Computed values

rev-vdW-DF2//r2SCAN+rVV10 run on Cl-covered Ge(110), reaction SiH3(g) + Cl* → SiH3Cl(g) (abstraction by a radical) at a surface Ge atom, 1.36 nm² cell (remark: r2SCAN+rVV10 missed its lab check on barriers; includes the strain of a crowded layer; no saddle was found) finished: overall energy barrier including desorption (largest rise from any state to a later one) = 0.36 eV
r2SCAN+rVV10 on rescaled rev-vdW-DF2 geometries run on O diffusion into the Ru(10-10) surface, the most weakly bound atom of an adsorbed layer of 14.4 O atoms/nm² (10 per cell), with the others left on the surface, from its most stable site up to 2.15 Å deep to that 2.15 to 4.3 Å deep (remark: not checked against measurements) finished: energy barrier for the entire pathway, neglecting zero-point vibrational energy = 2.32 eV
RPBE//r2SCAN+rVV10 run on pristine GaAs(110), etch step *Ga + *AsH2 + HF(g) → *Ga-F + AsH3(g) (HF turning AsH2 into AsH3; once the site has reacted with 2 HF), 1.35 nm² cell (remark: not checked against measurements; a better way to the gas may need less) finished: overall energy barrier (largest increase from any state to a subsequent one, including desorption) = 0.27 eV
RPBE//r2SCAN+rVV10 run on amorphous AlOF model, ligand transfer F* + AlH(CH3)2 → H* + AlF(CH3)2, which hands H to a top Al atom (originally bonded to 4 F and 2 O), 1.39 nm² cell (remark: r2SCAN+rVV10 missed its lab check on barriers; a higher saddle may lie on the way; a lower path may exist; a more strongly bound state lies off this path; one site of one small amorphous model; the barrier may be largely the molecule's release from another site; the ligand ends on another atom; the saddle may be that of another motion; the starting site has a lower form) finished: overall barrier including desorption (largest rise from any state to a later one) = 1.43 eV
r2SCAN+rVV10 run on otherwise clean GaN(11-20) surface, reaction NH3(g) + C2H5* → NH2* + C2H6(g) (exchange with a surface group; the molecule's H atom bonds to the surface group's C atom, and the rest of the molecule stays on the surface) at a surface Ga atom, a neighbouring N bears H, 1.14 nm² cell (remark: not checked against measurements; the barrier may be largely the molecule's release from another site; the path ends above the lowest product, and the step's own rise may be far lower) finished: overall energy barrier including desorption (largest rise from any state to a later one) = 2.15 eV
r2SCAN+rVV10 run on hydroxylated wurtzite ZnO(0001) surface with a bridging OH density of 5.6 nm⁻², reaction O-H* + Zn(acac)2 → O-Zn(acac)* + Hacac (first ligand exchange), 1.08 nm² cell (remark: this method missed its lab check on barriers; the polar slab has an unscreened field) finished: overall energy barrier including desorption (largest rise from any state to a later one) = 2.09 eV
r2SCAN+rVV10 on rescaled rev-vdW-DF2 geometries run on F out-diffusion at Sc-terminated ScSi(010), axes c < a < b, the most weakly bound atom of an adsorbed layer of 5.2 F atoms/nm² (3 per cell), with the others left on the surface, from its most stable site up to 2.15 Å deep to that on the surface (remark: not checked against measurements; a lower route may have been missed; the saddle leads to a state with another adatom moved) finished: energy barrier for the entire pathway, neglecting zero-point vibrational energy = 0.27 eV
r2SCAN+rVV10 run on hydroxylated m-HfO2(-111) (2.3 terminal OH nm⁻², 2.3 bridging OH nm⁻²), reaction O-H* + Mn(iPr-amd)2 → O-Mn(iPr-amd)* + HiPr-amd (first ligand exchange; iPr-amd = N,N'-diisopropylacetamidinato), 1.31 nm² cell (remark: this method missed its lab check on barriers; a barrierless path may exist) finished: overall energy barrier including desorption (largest rise from any state to a later one) = 0.90 eV
ωB97M-V//r2SCAN+rVV10 run on defective α-AlF3(01-12) surface with one AlF3 added as an ad-unit, ligand transfer F* + NbCl5 → Cl* + NbFCl4, which hands Cl to the added Al atom (originally bonded to 5 F), 1.92 nm² cell (remark: r2SCAN+rVV10 missed its lab check on barriers; a higher saddle may lie on the way; a lower path may exist; a more strongly bound state lies off this path; the barrier may be largely the molecule's release from another site) finished: overall barrier including desorption (largest rise from any state to a later one) = 1.81 eV
rev-vdW-DF2 run on outward hopping of atomic P at the Pd(111) facet, 1.7 P atoms/nm², from its most stable site 2.15 to 4.3 Å deep to that up to 2.15 Å deep (remark: not checked against measurements) finished: energy barrier for the entire pathway, neglecting zero-point vibrational energy = 2.30 eV, zero-point energy correction to the barrier = -0.01 eV, attempt frequency ν_0 (T = 300 °C) = 5.8e+12 s⁻¹
rev-vdW-DF2 run on outward hopping of N atoms at the TiSi(210) surface with Si/Ti termination, axes b < c < a, the most weakly bound atom of an adsorbed layer of 5.1 N atoms/nm² (5 per cell), with the others left on the surface, from its most stable site 2.15 to 4.3 Å deep to that up to 2.15 Å deep (remark: not checked against measurements) finished: energy barrier for the entire pathway, neglecting zero-point vibrational energy = 1.10 eV, zero-point energy correction to the barrier = 0 eV, attempt frequency ν_0 (T = 300 °C) = 4.9e+12 s⁻¹
RPBE on rescaled rev-vdW-DF2 geometries run on O diffusion into the Cu(111) surface, the most weakly bound atom of an adsorbed layer of 5.9 O atoms/nm² (3 per cell), with the others left on the surface, from its most stable site up to 2.15 Å deep to that 2.15 to 4.3 Å deep (remark: not checked against measurements; a host atom moved far off its site; the saddle leads to a state with another adatom moved) finished: energy barrier for the entire pathway, neglecting zero-point vibrational energy = 0.91 eV
r2SCAN+rVV10 on rescaled rev-vdW-DF2 geometries run on N outdiffusion at Rh(211) (stepped surface), 1.4 N atoms/nm², from its most stable site up to 2.15 Å deep to that on the surface (remark: the same calculation in rev-vdW-DF2 missed its lab check; the slab may have a lower magnetic state) finished: energy barrier for the entire pathway, neglecting zero-point vibrational energy = 0.23 eV
r2SCAN+rVV10 on rescaled rev-vdW-DF2 geometries run on phosphorus ingress at the Co/Si-terminated (110) face of CoSi2, 1.2 P atoms/nm², from its most stable site on the surface to that up to 2.15 Å deep (remark: not checked against measurements; the saddle leads to a state with a displaced host atom) finished: energy barrier for the entire pathway, neglecting zero-point vibrational energy = 3.90 eV
rev-vdW-DF2//r2SCAN+rVV10 run on (-111)-oriented HfF4 surface, ligand transfer F* + HCl → Cl* + HF, which hands Cl to a top Hf atom (originally bonded to 6 F), 1.78 nm² cell (remark: r2SCAN+rVV10 missed its lab check on barriers; a more strongly bound state lies off this path; the barrier may be largely the molecule's release from another site) finished: overall barrier including desorption (largest rise from any state to a later one) = 0.57 eV
RPBE//r2SCAN+rVV10 run on amorphous SiO2 with 4.1 OH/nm², reaction O-H* + SiMe2(NMe2)2 → O-SiMe2(NMe2)* + HNMe2 (first ligand exchange), 1.45 nm² cell (remark: r2SCAN+rVV10 missed its lab check on barriers; a higher saddle may lie on the way; one patch of a glass that a learned potential made; other bonds change too; the path ends above the lowest product, and the step's own rise may be far lower; the saddle covers only a later part of the step) finished: overall energy barrier including desorption (largest rise from any state to a later one) = 1.31 eV
rev-vdW-DF2//r2SCAN+rVV10 run on slab of Si(111) whose top-layer atoms are each capped with one H, etch step (*Si)SiBr3 + H(g) → *Si• + SiHBr3(g) (H• breaking the last Si-Si back bond), 1.15 nm² cell (remark: r2SCAN+rVV10 missed its lab check on barriers; for an etchant aimed at that atom, though a free one may go elsewhere; no saddle was found; semilocal DFT tends to lower or remove radicals' barriers) finished: overall energy barrier (largest increase from any state to a subsequent one, including desorption) = 0.37 eV
rev-vdW-DF2//r2SCAN+rVV10 run on adsorbate-free amorphous InGaZnO4, etch step *In + *OH + HBr(g) → *In-Br + H2O(g) (HBr turning OH into H2O, with its Br going to In; once the site has reacted with 1 HBr), 1.16 nm² cell (remark: not checked against measurements; a higher saddle may lie on the way; one patch of a glass that a learned potential made; other bonds change too; the path doesn't form the gaseous product; the reference surface relaxed to a lower form) finished: overall barrier including desorption (largest rise from any state to a later one) = 1.18 eV
BEEF-vdW on rescaled rev-vdW-DF2 geometries run on outward diffusion of H at the ferromagnetic Ni(111) surface, the most weakly bound atom of an adsorbed layer of 14.7 H atoms/nm² (7 per cell), with the others left on the surface, from its most stable site up to 2.15 Å deep to that on the surface (remark: not checked against measurements; the saddle leads to a state with another adatom moved) finished: energy barrier for the entire pathway, neglecting zero-point vibrational energy = 0.17 eV
RPBE//r2SCAN+rVV10 run on fluorinated monoclinic ZrO2(-111) surface at a F coverage of 18.0 nm⁻², ligand transfer F* + AlCl(CH3)2 → Cl* + AlF(CH3)2, which hands Cl to a top Zr atom (originally bonded to 5 F and 3 O; already with 1 Cl in place of as many F), 1.33 nm² cell (remark: r2SCAN+rVV10 missed its lab check on barriers; a lower path may exist; a more strongly bound state lies off this path; the ligand ends on another atom; the starting surface has a lower form; the surface is metastable, as it has a lower form) finished: overall barrier including desorption (largest rise from any state to a later one) = 0.97 eV
rev-vdW-DF2//r2SCAN+rVV10 run on β-Si3N4(0001) slab capped with 6.0 OH/nm² and 6.0 NH/nm², etch step (*N)2Si(OH)2 + H2O(g) + H2O(g) → (*N)Si(OH)3 + *NH + H2O(g) (H2O breaking the Si-N back bond, with a second H2O as the proton's relay; once the site has reacted with 1 H2O; the site also has a dative bond to *NH2), 1.50 nm² cell (remark: r2SCAN+rVV10 missed its lab check on barriers; a better way to the gas may need less; a higher saddle may lie on the way; includes the relief of any strain from the step before; the saddle covers only part of the step; the surface is metastable, as it has a lower form) finished: overall energy barrier (largest increase from any state to a subsequent one, including desorption) = 1.41 eV
r2SCAN+rVV10 run on (111)-oriented CdF2 surface, ligand transfer F* + TiCl4 → Cl* + TiFCl3, which hands Cl to a top Cd atom (originally bonded to 7 F), 1.50 nm² cell (remark: this method missed its lab check on barriers; a higher saddle may lie on the way; a more strongly bound state lies off this path) finished: overall barrier including desorption (largest rise from any state to a later one) = 1.22 eV
RPBE//r2SCAN+rVV10 run on hydroxylated α-Al2O3(0001), with 15.3 bridging OH per nm², reaction O-H* + Sn(OMe)4 → O-Sn(OMe)3* + MeOH (first ligand exchange), 1.37 nm² cell (remark: r2SCAN+rVV10 missed its lab check on barriers; the path ends above the lowest product, and the step's own rise may be far lower) finished: overall energy barrier including desorption (largest rise from any state to a subsequent one) = 0.33 eV
r2SCAN+rVV10 run on bare bixbyite Y2O3(111), etch step *OH + *OH → *O + H2O(g) (H2O forming from OH and a neighbouring OH; once the site has reacted with 2 HCl), 1.94 nm² cell (remark: not checked against measurements; a better way to the gas may need less; the initial surface may have a lower form; the saddle may be that of another motion) finished: overall energy barrier (largest increase from any state to a subsequent one, including desorption) = 3.52 eV
r2SCAN+rVV10 on rescaled rev-vdW-DF2 geometries run on outward hopping of atomic S at the Nb(110) facet, 1.6 S atoms/nm², from its most stable site 2.15 to 4.3 Å deep to that up to 2.15 Å deep (remark: not checked against measurements) finished: energy barrier for the entire pathway, neglecting zero-point vibrational energy = 1.72 eV
r2SCAN+rVV10 run on (100)-oriented LiF surface, ligand transfer F* + Hhfac → hfac* + HF, which hands hfac to a top Li atom (originally bonded to 5 F), 1.18 nm² cell (remark: this method missed its lab check on barriers; a higher saddle may lie on the way; a lower path may exist; no saddle was found; the barrier may be largely the molecule's release from another site; the product has a lower form) finished: overall barrier including desorption (largest rise from any state to a later one) = 1.93 eV
BEEF-vdW on rescaled rev-vdW-DF2 geometries run on inward diffusion of P at the TiN(100) surface, 1.4 P atoms/nm², from its most stable site on the surface to that 2.15 to 4.3 Å deep (remark: not checked against measurements; the saddle leads to a state with a displaced host atom) finished: energy barrier for the entire pathway, neglecting zero-point vibrational energy = 8.88 eV
HSE06-D3(BJ)//r2SCAN+rVV10 run on bare rutile SnO2(110), etch step *OH + *OH → *O + H2O(g) (H2O forming from OH and a neighbouring OH; once the site has reacted with 2 HCl), 1.29 nm² cell (remark: not checked against measurements; a better way to the gas may need less; sensitive to the slab's thickness; the initial surface may have a lower form) finished: overall energy barrier (largest increase from any state to a subsequent one, including desorption) = 3.53 eV
rev-vdW-DF2//r2SCAN+rVV10 run on InF3(01-12), ligand transfer F* + SiCl4 → Cl* + SiFCl3, which hands Cl to a top In atom (originally bonded to 6 F), 1.17 nm² cell (remark: r2SCAN+rVV10 missed its lab check on barriers; a more strongly bound state lies off this path) finished: overall barrier including desorption (largest rise from any state to a later one) = 0.34 eV
r2SCAN+rVV10 on rescaled rev-vdW-DF2 geometries run on N out-diffusion at Si-terminated NbSi2(10-12), 1.0 N atoms/nm², from its most stable site up to 2.15 Å deep to that on the surface (remark: not checked against measurements) finished: energy barrier for the entire pathway, neglecting zero-point vibrational energy = 0.60 eV
BEEF-vdW on rescaled rev-vdW-DF2 geometries run on outward diffusion of C at the Mo(111) surface, 1.9 C atoms/nm², from its most stable site up to 2.15 Å deep to that on the surface (remark: the same calculation in rev-vdW-DF2 missed its lab check) finished: energy barrier for the entire pathway, neglecting zero-point vibrational energy = 1.44 eV
r2SCAN+rVV10 on rescaled rev-vdW-DF2 geometries run on outward hopping of H atoms at the RuAl(110) surface with Al/Ru termination, the most weakly bound atom of an adsorbed layer of 10.5 H atoms/nm² (8 per cell), with the others left on the surface, from its most stable site 2.15 to 4.3 Å deep to that up to 2.15 Å deep (remark: not checked against measurements; the slab may have a lower magnetic state) finished: energy barrier for the entire pathway, neglecting zero-point vibrational energy = 0.20 eV